First-principles data

r2SCAN gives an O atom (bonded to 1 In and 2 Ga; 2.83 Å from the defect) at interstitial H (charge -1; as a hydroxyl; nearest metals Ga at 2.5 Å, Ga at 2.5 Å, Ga at 2.6 Å, Ga at 2.6 Å and Ga at 2.9 Å) in amorphous In-Ga mixed oxide with a molar In-to-Ga ratio of 1:5 (remark: such values missed their lab check; a learned potential made the glass; metals trap two of the electrons, and in HSE06 such forms are almost never as stable as charge +1; includes a lasting rearrangement of the glass) a ¹⁷O quadrupole coupling C_Q (eQV_zz/h) of 5.58 MHz and an electric field gradient asymmetry parameter of 0.42. RPBE ΔSCF on r²SCAN+rVV10 geometries predicts that a surface Si atom (bonded to Co, and to 2 Cl and P of the adsorbate; 1.1 Å above the adsorbate-free surface's top heavy atom) beside reacted PCl3 (split into P (on Co and Si), 2 × Cl (on Si) and Cl (on Co and Si)) on CoSi2(111) (bare, Si-Co-Si termination) (coverage = 0.91/nm2) (remark: its lab check passed, but had no case like this; other products may be lower) has a BE(Si 2p3/2) relative to the Fermi edge with single-line experimental calibration of 100.70 eV and a ΔEB(Si 2p3/2) relative to the substrate line of 1.20 eV. optB88-vdW on rev-vdW-DF2 geometries gives an ordered monolayer of the thiol C11H22S (R-SH → RS* + ½ H2, R = undec-10-enyl) on bare Ag(111) substrate (remark: this kind of calculation missed its lab check; without the metal adatoms that real thiolates bind) a surface density that minimises the energy per adsorbed molecule (3.97, 4.63 and 5.56 compared) of 4.63 molecules/nm². HISS gives interstitial O near the HfO2/Ge(001) interface (0.5 Å into the Ge from interface 1, the upper (001) face of Ge against HfO2, bonded to 2 Ge at charge +2, bonded to 1 Ge + 1 Hf at charge -2) (remark: one site in one model; includes a wider rearrangement of the stack; not converged with the cell's size; the same calculation in HSE06 missed its lab check) an ε(+2/0) − E_VBM, Ge of 0.63 eV. RPBE on r²SCAN geometries predicts that the Sn(i) defect in hexagonal Ta5N6 [P63/mcm] (remark: not checked against measurements; it pushes an atom of Ta off its site) has a heat of solution of Sn from bulk tin of 6.13 eV. PBEsol ΔSCF on r²SCAN+rVV10 geometries predicts that a Hf atom (bonded to 4 F, and to F of the surface) of intact adsorbed HfF4 on (0001) face of beta-Si3N4 with surface densities of 6.0 nm⁻² F and 6.0 nm⁻² NH (coverage = 0.67/nm2) (remark: its lab check passed, but had no case like this; its calibration, in a metal, may not carry over; less sure for a transition metal in a compound) has a BE(Hf 4f7/2) relative to E_vac of the surface prior to adsorption (single-line experimental calibration) of 23.38 eV. rev-vdW-DF2//r²SCAN+rVV10 gives the reaction MeOH → OMe* + H* (dissociative adsorption) on Ge(100)-p(2×2) with tilted dimers and no adsorbates (1.28 nm² surface cell) (remark: not checked against measurements) an E_ads of the unreacted molecule (negative = bound) of -0.68 eV, an energy of reaction, from isolated reactants to product of -0.92 eV and a reaction energy ΔE, separated reactants → product, at the most favorable site found of -1.09 eV. ωB97M-V//ωB97X-D3(BJ) gives the product complex of the gas-phase ligand exchange Ni(CH2CHCH2)Cp + SiCl4 → NiCpCl + SiCl3CH2CHCH2 (singlet state) (remark: not checked against measurements) a relative enthalpy at 298 K (vs. separated reactants) of -32.8 kJ mol⁻¹. HSE06 band edges on the r²SCAN+rVV10 line-up predicts that a short-circuited capacitor of tetragonal P4mm PbTiO3(001) with Co-terminated CoAl(001) electrodes (16 cation planes, lower termination TiO2, upper termination PbO, CsCl-structured CoAl electrodes epitaxially strained to the film, no intermixing, single domain, P toward the lower interface) (remark: this method missed its lab check; sensitive to spin; carriers spilled into the film in r2SCAN+rVV10, so barriers and fields reflect a pinned band edge, not the interface) has an electron barrier Φe at the interface with negative bound polarization charge of 1.05 eV, an n-type Schottky barrier with polarisation pointing towards the interface of 0.12 eV, an EF − EV at the interface that the polarisation points away from of 1.85 eV and a Φp (P pointing toward the interface) of 2.78 eV. G0W0@ωB97X-D3(BJ)//ωB97X-D3(BJ) predicts that gaseous tfac (name: the neutral radical of the trifluoroacetylacetonato ligand) (remark: not checked against measurements) has a BE of occupied level 13 (levels counted from the highest, degeneracies grouped) of 16.2 eV, a BE of occupied level 14 (levels counted from the highest, degeneracies grouped) of 16.2 eV, a BE of occupied level 15 (levels counted from the highest, degeneracies grouped) of 16.3 eV, a BE of occupied level 16 (levels counted from the highest, degeneracies grouped) of 16.6 eV, a BE of occupied level 17 (levels counted from the highest, degeneracies grouped) of 16.8 eV and a BE of occupied level 18 (levels counted from the highest, degeneracies grouped) of 16.9 eV. HSE06 gives the Os(Al) defect in AlN (aluminum nitride) (charge -1, spin 1, about C3v symmetry, nucleus: N with 3 Al at 1.82 to 1.85 Å and 1 Os at 2.12 Å, 2.12 Å from the atom with the most spin, mean of 3 alike) a ¹⁴N isotropic hyperfine coupling constant of 2.14 MHz, a ¹⁴N dipolar HFCC A_dip (A∥ = A_iso + 2A_dip) of -1.41 MHz, a quadrupolar coupling constant CQ for nitrogen-14 of 1.28 MHz, an asymmetry parameter η of 0.06, a spin density integrated over the atom's Voronoi cell of 0.116 electrons and a site-projected net spin of s character (PAW sphere) of 0.002 electrons. rev-vdW-DF2 gives an ordered monolayer of the carboxylic acid C7H6O2 (R-COOH → RCOO* + ½ H2, R = phenyl) on bare Ta(110) substrate (2-molecule cell, 5.21 molecules/nm²) (remark: this kind of calculation missed its lab check; such tilts were far too large; a carboxylate has bent over, and binds through its carbon too) an average chain tilt angle with respect to the surface normal of 15.5 degrees.